First-principles data

With harmonic transition-state theory on RPBE//rev-vdW-DF2, we obtain for the reaction CH3CH(CH3)OH* → CH3CH(CH2)OH* + H* on Ru(0001) precovered with 1.3 PhEt per nm² (1.59 nm² cell, PhEt: ethylbenzene) (remark: may be too fast, as any rise to the separated fragments isn't counted; the reactant is unbound in this method, so this means little) a log10 k_fwd (s⁻¹) at 200 °C of 3.5, a log10 k_fwd (s⁻¹) at 300 °C of 5.1 and a log10 k_fwd (s⁻¹) at 400 °C of 6.2.